DFT results

N incorporated on the O sublattice (next to 4 Zn) in MgCdZn2O4 (space group #160) (with 6.25% nitrogen and +0.75% equibiaxial strain parallel to (0001) in the ordered crystal's frame) was studied in PBE, where its unit-cell parameter a equals 3.364 Å, its cell length c equals 33.03 Å, its ⟨d_NN⟩ (dopant site, 4-fold coordination) equals 1.988 Å and its ΔV_atom/V_atom equals -0.114 %.
A (11-20)-oriented surface of MgZnO2 (space group #160) (4.9 Å thick) was studied in HSE06, where its calculated bandgap energy equals 3.61 eV. Measurements on Mg0.5Zn0.5O (alloy) find a band gap of 4.5 eV (film, metastable solid solution).
A (110)-oriented surface of rutile tungsten dioxide (14.0 Å thick) was studied in r²SCAN, where its electron work function equals 5.28 eV. In experiments on WO2 (P21/c), the work function is 4.95 eV.
Within PBEsol, a neutral Sn monovacancy in SnSiO4 (space group #65) (supercell of 24 atoms) (remark: doubtful: the moment doesn't fit the electron count, so bands are partly filled on this k-mesh) is found to have a net spin magnetic moment per cell of 1.345 μB and a max. atomic spin moment m_s of 0.179 μB.